Task: estimate the DFT-r2SCAN result for S diffusing interstitially in tetragonal molybdenum disilicide (I4/mmm) (2D migration within the (001) plane, highest saddle point, S with 2 Si + 3 Mo neighbours, host Si relaxed off-site).
Answer: vibrational quantum of S for the lower of two modes orthogonal to the reaction coordinate (rigid host) 52 meV and higher vibrational energy ħω of S perpendicular to the migration path (host atoms fixed) 75 meV